detailed balance with unit sticking on rev-vdW-DF2 run on Al(N(CH3)2)3 adsorbed on Al/Cu-terminated θ-CuAl2(101) (remark: this method missed its lab check on binding energies) finished: log10 of the desorption rate constant in s⁻¹ (200 °C) = -5.8, log10 of the desorption rate constant in s⁻¹ (300 °C) = -1.6, log10 of the desorption rate constant in s⁻¹ (400 °C) = 1.4
detailed balance with unit sticking on optB88-vdW//rev-vdW-DF2 run on AlBrI2 on the Al-terminated (110) surface of D0₂₃ ZrAl3 (remark: the same calculation in rev-vdW-DF2 missed its lab check on binding energies; some starts fell apart, so it may be short-lived) finished: log10 of the desorption rate constant in s⁻¹ (200 °C) = -8.6, log10 of the desorption rate constant in s⁻¹ (300 °C) = -4.2, log10 of the desorption rate constant in s⁻¹ (400 °C) = -1.0
detailed balance with unit sticking on optB88-vdW//rev-vdW-DF2 run on Ir(100) with adsorbed BH2OC(CH3)(CHC(CH3)(O)) (remark: the same calculation in rev-vdW-DF2 missed its lab check on binding energies; a bond is so stretched that an adsorbate may be little more than its pieces; a lower, chelated state may have been missed; some starts fell apart, so it may be short-lived) finished: log10 of the desorption rate constant in s⁻¹ (200 °C) = -4.6, log10 of the desorption rate constant in s⁻¹ (300 °C) = -0.4, log10 of the desorption rate constant in s⁻¹ (400 °C) = 2.4